Calculated properties

crystal; symmetry; case; functional; CBM depth below vacuum [eV]
rhombohedral ordered CdS0.5Se0.5(11-20) slab; R3m, No. 160; 4.2 Å thin film; DFT (PBEsol); 3.84